Simulation summary

We ran TASK on a Si dangling bond (backed by three N) with added SH near the interface of Si3N4 on the polar faces of GaN (1.0 Å into the amorphous Si3N4 from interface 2, the N face, (000-1), of GaN against Si3N4) (remark: one site in one model; a metastable level in HSE06; the glass itself may hold the carrier; a lower structure may be missing; the passivant also bonds to other atoms; the passivant doesn't stay bonded at the defect; the defect moves or rebonds away from this site; the same calculation in HSE06 missed its lab check) and found that its Fermi level position above the GaN VBM where the stable charge state changes between +4 and +3 is 0.73 eV. When V_Ga near the interface of SiO2 on the polar faces of GaN (6.0 Å into the GaN from interface 1, the Ga face, (0001), of GaN against SiO2, at a site bonded to 4 N) is calculated with r2SCAN meta-GGA (remark: one site in one model; one charge is only metastable; the defect moves or rebonds away from this site; not converged with the cell's size; an unsure charge correction; the same calculation in HSE06 missed its lab check), the Fermi level position above the GaN VBM where the stable charge state changes between +4 and +3 is -0.31 eV. When an N vacancy with added H near the interface of Al2SiO5 on GaN(0001) (0.8 Å into the GaN from interface 2, the N face, (000-1), of GaN against Al2SiO5) is calculated with r2SCAN meta-GGA (remark: one site in one model; a metastable level in HSE06; includes a wider rearrangement of the stack; its depth differs with its charge; the same calculation in HSE06 missed its lab check), the Fermi level position above the GaN VBM where the stable charge state changes between +1 and 0 is 1.04 eV. When oxygen vacancy near the HfO2/GaN(0001) interface (0.8 Å into the amorphous HfO2 from interface 1, the Ga face, (0001), of GaN against HfO2) is calculated with HSE06 hybrid DFT (remark: one site in one model; a metastable level; includes a wider rearrangement of the stack; this method missed its lab check), the Fermi level position above the GaN VBM where the stable charge state changes between +1 and 0 is 2.01 eV.